| Compound | Space group | Functional | Relative total energy (R3c phase taken as zero) [meV per atom] |
|---|---|---|---|
| LiTaO3 | Cmcm | PET-MAD-S 1.6 (machine-learned potential) | 197.6 |